DFT results

| Formula | Case | Theory | Remark | Proportion of the band due to the named motion [%] |
|---|---|---|---|---|
| α-cristobalite SiO2(101) with 4.9 single silanols per nm² | band of the skeletal bend at C bonded to Mo and O (mixed with the skeletal bend at Mo bonded to five C and O; the 2nd highest in wavenumber of 4 such; 3 modes per cell) at the reacting site after the step Mo(CO)6 → Mo(CO)5* + CO, 1.6 nm² cell | r2SCAN+rVV10 | the product may have lower forms | 62 |